Cs2RbInF6 (R-3) by HSE06+BSE -> binding energy of the first direct exciton 2.359 eV, lowest bright exciton energy 5.816 eV, real part of the complex refractive index at 589 nm with excitonic effects 1.540
KMgAsCl6 (P312) by HSE06+BSE -> binding energy of the first direct exciton 1.099 eV, lowest bright exciton energy 3.418 eV, real part of the complex refractive index at 589 nm with excitonic effects 2.085
CClN (Pmmn), at 1.5 GPa by G0W0+BSE (remark: doubtful: the result may have an error that comes from the set-up or the analysis) -> binding energy of the first direct exciton 3.225 eV, lowest bright exciton energy 6.897 eV
barium orthovanadate (Ba3V2O8) (R-3m) by HSE06+BSE -> binding energy of the first direct exciton 1.961 eV, real part of the complex refractive index at 589 nm with excitonic effects 2.000
ZrTiHf2O8 (Immm) by G0W0+BSE -> binding energy of the first direct exciton 0.684 eV, real part of the complex refractive index at 589 nm with excitonic effects 2.215
HfAs2O6F2 (P-3m1) by HSE06+BSE -> binding energy of the first direct exciton 1.505 eV, lowest bright exciton energy 4.883 eV, real part of the complex refractive index at 589 nm with excitonic effects 1.731
orthorhombic tridymite (silicon(IV) oxide) (C2221), +2% biaxial strain in the (100) plane, other dimensions held by HSE06+BSE -> binding energy of the first direct exciton 1.387 eV, real part of the complex refractive index at 589 nm with excitonic effects 1.527 [experiment: unstrained SiO2 (quartz, P3121): refractive index 1.55 (average index); unstrained SiO2 (α-quartz, P3121): exciton binding energy 0.6 eV (single crystal, approximate, absorption edge minus first exciton peak)]
wolframite indium orthoniobate, +1.5% shear strain between [100] and [010] by HSE06+BSE -> binding energy of the first direct exciton 0.551 eV, lowest bright exciton energy 4.535 eV, real part of the complex refractive index at 589 nm with excitonic effects 2.303